Computed values

We ran r2SCAN+SOC on PtBa2 (R-3m, rhombohedral) and found that its heat of formation is -0.7 eV per atom.